Computed values

compound & symmetry & system & functional & remark & P-site bond distance averaged over the first neighbor shell [Å] \\
\hline
C7H8P4Te & P21 & - & r2SCAN+D3(BJ) & - & 1.806 \\
Al2P4N3As3 & Amm2 & on the lattice of Al2B4N3As3 & r2SCAN+D3(BJ) & doubtful: a label or description may not fit the structure that was computed & 1.896 \\
Sr2P2O2Se3 & C2/m & - & HSE06 & - & 1.567 \\
C5H5ClIP & P21/m & - & r2SCAN+D3(BJ) & - & 1.724 \\
P4Te3S3 & Cm & - & rev-vdW-DF2 & - & 2.568 \\
SrCaP4 & C2 & - & r2SCAN & - & 2.162 \\
P3AsS6 & P21/m & - & rev-vdW-DF2 & - & 2.467 \\
InAl2BP4 & Cm & - & r2SCAN & - & 2.275 \\
C7H6P2 & P21 & - & HSE06+D3 & - & 1.758 \\
Hf3P4 & C2/m & - & r2SCAN & - & 2.607 \\
C4H4P8 & P21/c & - & rVV10 & - & 2.127 \\
Sr3Mg2P4 & C2/m & - & r2SCAN & - & 2.525 \\
barium tungsten phosphide BaWP3 & C2/m & - & r2SCAN & - & 2.350 \\